Simulation summary

a free-standing (011) film of 8 cation layers cut from polar orthorhombic (Pca21) Hf0.5Zr0.5O2 (polar axis c, Hf and Zr in alternate planes, 1×2 cell, with 3 × (OH⁻ added on the positive face and H⁺ added on the negative face) per 75 Å² cell) was studied in r²SCAN+rVV10 (remark: not checked against measurements; it may have no barrier to the lower form; only metastable), where its polar displacement in the film's middle as a share of the bulk's (along the bulk's direction) equals 142 %, its polar displacement of the cations relative to the anions in the film's middle (in-plane magnitude) equals 0.276 Å and its polar displacement of the cations relative to the anions in the film's middle (toward the positive face) equals 0.302 Å.

SiHCl3* → SiCl3* + H* on Co(0001) was studied in RPBE//rev-vdW-DF2 (remark: the path may rise further; it probably has a faster way to split; only an estimate, as no saddle converged; further bonds break past the saddle; the reactant is unbound in this method, so this means little), where its activation barrier from the adsorbed reactant equals 0.94 eV.

Within binary-encounter-Bethe (BEB) theory on Hartree-Fock orbitals with an ωB97M-V threshold, gaseous GaMe3(NH3) (name: amminetrimethylgallium) (remark: not checked against measurements) is found to have a total electron-impact ionization cross section at 10 eV of 0.393 Å², a total electron-impact ionization cross section at 12 eV of 1.08 Å², a total electron-impact ionization cross section at 15 eV of 2.60 Å², a total electron-impact ionization cross section at 20 eV of 6.09 Å², a total electron-impact ionization cross section at 30 eV of 11.0 Å² and a total electron-impact ionization cross section at 50 eV of 15.0 Å².

the gas-phase dissociative electron attachment e⁻ + TaO(OMe) → TaO⁻ + OCH3 was studied in ωB97M-V//ωB97X-D3(BJ) (remark: not checked against measurements; spin-contaminated), where its thermochemical threshold energy at 0 K equals 3.75 eV.

Within rev-vdW-DF2, Ti(HI)(NH)* → Ti(NH)* + HI* on N/Ti-terminated TiN(100) (remark: this method puts whole depositions too far uphill) is found to have a reaction energy (each species adsorbed separately) of 0.52 eV.

An O atom (in C4H10AlO; bonded to C and Al; accepting an H bond from O) of reacted AlMe2(OiPr) (split into C4H10AlO (on O) and CH3 (on Si)) on SiO2 (amorphous, 4.1 surface OH per nm²) (at a coverage of 0.69/nm²) was studied in r²SCAN ΔSCF on r²SCAN+rVV10 geometries (remark: not checked against measurements; one small patch, and a learned potential made the glass; the surface is metastable, as it has a lower form; other products may be lower), where its core-level O 1s binding-energy shift (relative to O bonded to C and Al in gaseous AlMe2(OiPr)) equals 0.64 eV, its initial-state part of the O 1s shift (relative to O bonded to C and Al in gaseous AlMe2(OiPr)) equals 1.37 eV and its final-state (screening) part of the O 1s shift (relative to O bonded to C and Al in gaseous AlMe2(OiPr)) equals -0.73 eV.

Within HSE06 on r²SCAN geometries, an O atom (bonded to 1 In and 2 Ga; 3.64 Å from the defect) at an O vacancy holding one H (charge +1; as H on metal; the missing O was bonded to 4 In; nearest metals In at 2.2 Å, In at 2.3 Å, In at 2.4 Å, In at 2.5 Å and In at 3.7 Å) in a-In-Ga-O (cation ratio In:Ga = 1:1) (remark: such values missed their lab check; a learned potential made the glass) is found to have a quadrupole coupling C_Q of ¹⁷O of 4.71 MHz.

the gas-phase reaction Ca(NEt2)2 → CaH(NEt2) + EtN=CHMe was studied in CCSD(T)//PBE0-D3(BJ) (remark: not checked against measurements), where its reaction enthalpy at 298 K equals 161.6 kJ/mol.